Computed values

crystal	system	method	remark	d_H-Si (new bond, final state) [Å]	d_P-Si (new bond, final state) [Å]
otherwise clean Si(001)-2×1	reaction PH2* → PH* + H* (decomposition of an adsorbed fragment; the group's H moves to a surface Si atom that is two bonds from its site, and its P atom bonds to a surface Si atom that is two bonds from its site) at the two atoms of one dimer (Si-PH2 and Si-H), 2.36 nm² cell	r2SCAN+rVV10	a bare dimer is flat rather than buckled in some state; its electronic state is in doubt	1.49	2.39